First-principles data

compound & theory & remark & result \\
\hline
orthorhombic Ca2Sn(001)/TiO2(101) (I41/amd) stack & r2SCAN+rVV10 & - & W_sep 1.43 J m⁻²; minimum atom–atom distance between film and substrate 2.18 Å; interface dipole potential -2.37 eV \\
tetragonal In(110)/cubic HoHg(100) stack, fit 3 & r2SCAN+rVV10 & - & W_sep 2.34 J m⁻²; minimum atom–atom distance between film and substrate 3.12 Å; contact potential difference 0.601 eV \\
tetragonal CoSn2(110)/hexagonal Be(10-11) stack & r2SCAN+rVV10 & - & W_sep 1.90 J m⁻²; minimum atom–atom distance between film and substrate 2.16 Å; contact potential difference -0.672 eV \\
hexagonal Cd(0001)/cubic C(111) stack & r2SCAN+rVV10 & this method failed a lab check: work of separation & W_sep 0.731 J m⁻² \\
Ta-terminated tungsten carbide-structured TaN(10−12)/Mo(110) interface & r2SCAN+rVV10 & - & W_sep 4.57 J m⁻²; adhesion work (no more than twice the surface energy of the metal) 4.57 J m⁻²; contact angle θ 69.2 deg; vertical distance across the interface 2.08 Å \\
C2/m Al2O3(100) on Amm2 BaTiO3(100) & r2SCAN+rVV10 & - & W_sep 1.99 J m⁻²; minimum atom–atom distance between film and substrate 1.96 Å; interface dipole potential 0.568 eV \\
cubic VTc(111)/cubic Cu(111) stack & r2SCAN+rVV10 & - & W_sep 3.57 J m⁻²; minimum atom–atom distance between film and substrate 2.39 Å; contact potential difference -0.685 eV \\
cubic SiGe(110)/orthorhombic CaTiO3(100) stack, fit 2 & r2SCAN+rVV10 & - & W_sep 1.76 J m⁻²; minimum atom–atom distance between film and substrate 1.72 Å; interface dipole potential 1.36 eV \\
cubic RuAl(100)/tetragonal Hf2Ge(211) stack & r2SCAN+rVV10 & - & W_sep 5.38 J m⁻²; minimum atom–atom distance between film and substrate 2.31 Å; contact potential difference 0.181 eV \\
cubic CsCl(110)/monoclinic Ga2O3(100) stack & r2SCAN+rVV10 & - & W_sep 0.572 J m⁻²; minimum atom–atom distance between film and substrate 2.58 Å; interface dipole potential -1.29 eV \\
orthorhombic CsCuO(100)/tetragonal BaHCl(001) stack & r2SCAN+rVV10 & - & W_sep 0.355 J m⁻²; minimum atom–atom distance between film and substrate 2.86 Å; interface dipole potential -1.67 eV \\
monoclinic ZnV2O6(10-1)/cubic Si(110) stack & r2SCAN+rVV10 & - & W_sep 1.79 J m⁻²; minimum atom–atom distance between film and substrate 1.66 Å; interface dipole potential 0.490 eV \\
orthorhombic Ba2ZnBi2(011)/orthorhombic KAuO2(011) stack & r2SCAN+rVV10 & - & W_sep 0.898 J m⁻²; minimum atom–atom distance between film and substrate 1.98 Å; interface dipole potential 0.132 eV \\
P63/mmc Er(10-10) on R-3m Bi4Te3(01-15) & r2SCAN+rVV10 & this method failed a lab check: work of separation & W_sep 2.40 J m⁻² \\
I4/mmm SnF4(001) on Pm-3m SrTiO3(100) & r2SCAN+rVV10 & - & W_sep 0.630 J m⁻²; minimum atom–atom distance between film and substrate 2.50 Å \\
orthorhombic Sr2Si(001)/cubic GaAs(100) stack & r2SCAN+rVV10 & - & W_sep 1.34 J m⁻²; minimum atom–atom distance between film and substrate 2.31 Å; interface dipole potential -1.99 eV \\
cubic Li(100)/hexagonal Tl(10-11) stack, fit 4 & r2SCAN+rVV10 & - & W_sep 1.18 J m⁻²; minimum atom–atom distance between film and substrate 2.70 Å; contact potential difference -0.567 eV \\
Cmc21 BaMgF4(010) on P42/mnm SnO2(100) & r2SCAN+rVV10 & - & W_sep 0.392 J m⁻²; minimum atom–atom distance between film and substrate 2.26 Å; interface dipole potential -0.792 eV \\
orthorhombic KCuO2(110)/hexagonal MoTe2(0001) stack & r2SCAN+rVV10 & - & W_sep 0.241 J m⁻²; minimum atom–atom distance between film and substrate 3.37 Å; interface dipole potential -0.843 eV \\
cubic Cs2SnCl6(110)/tetragonal CuInSe2(110) stack & r2SCAN+rVV10 & - & W_sep 0.130 J m⁻²; minimum atom–atom distance between film and substrate 2.91 Å; interface dipole potential -0.369 eV \\
Cmcm SrSn(010) on F-43m InSb(110) & r2SCAN+rVV10 & this method failed a lab check: work of separation & W_sep 0.699 J m⁻² \\
I41/amd TaBO4(110) on P4/nmm SrTiN2(001) & r2SCAN+rVV10 & - & W_sep 0.521 J m⁻²; minimum atom–atom distance between film and substrate 2.65 Å; interface dipole potential 2.33 eV \\
cubic Ir(111)/rhombohedral Bi(0001) stack & r2SCAN+rVV10 & - & W_sep 1.52 J m⁻²; minimum atom–atom distance between film and substrate 2.85 Å; contact potential difference 1.55 eV \\
monoclinic Cu2GeSe3(010)/trigonal Si3N4(10-10) stack & r2SCAN+rVV10 & - & W_sep 1.57 J m⁻²; minimum atom–atom distance between film and substrate 1.88 Å; interface dipole potential -0.171 eV \\
hexagonal Co(0001)/cubic TaN(100) stack & r2SCAN+rVV10 & - & W_sep 3.22 J m⁻²; minimum atom–atom distance between film and substrate 2.49 Å; contact potential difference 1.92 eV \\
cubic ZrN(100)/cubic NaF(100) stack, fit 2 & r2SCAN+rVV10 & this method failed a lab check: work of separation & W_sep 0.366 J m⁻² \\
orthorhombic Bi2TeO6(010)/tetragonal ZnAl2Se4(100) stack, fit 2 & r2SCAN+rVV10 & - & W_sep 1.28 J m⁻²; minimum atom–atom distance between film and substrate 1.76 Å; interface dipole potential -0.317 eV \\
orthorhombic Ti3B4(001)/orthorhombic Cu3Al(100) stack & r2SCAN+rVV10 & - & W_sep 3.07 J m⁻²; minimum atom–atom distance between film and substrate 2.40 Å; contact potential difference -1.13 eV \\
C2/c Y2SiO5(20-1) on I-42d CuBS2(110) & r2SCAN+rVV10 & - & W_sep 0.793 J m⁻²; minimum atom–atom distance between film and substrate 1.39 Å; interface dipole potential -0.834 eV \\
tetragonal TiAl(001)/tetragonal Ba2ZrO4(001) stack & r2SCAN+rVV10 & this method failed a lab check: work of separation & W_sep 1.21 J m⁻² \\
tetragonal InPS4(100)/hexagonal GaS(0001) stack & r2SCAN+rVV10 & - & W_sep 0.137 J m⁻²; minimum atom–atom distance between film and substrate 3.39 Å; interface dipole potential -0.0286 eV \\
cubic Pd(100)/cubic Tl2PtCl6(100) stack, fit 3 & r2SCAN+rVV10 & this method failed a lab check: work of separation & W_sep 0.913 J m⁻² \\